tetragonal ZnNi2Sc3 (P4/mmm, no. 123), +2.4% biaxial strain in the (100) plane, other dimensions held / r²SCAN / lowest optical phonon frequency at Γ (imaginary shown as negative) 87.30 cm⁻¹
orthorhombic CuYSrSe3 (Cmcm, no. 63) / r²SCAN / lowest optical phonon frequency at Γ (imaginary shown as negative) 48.18 cm⁻¹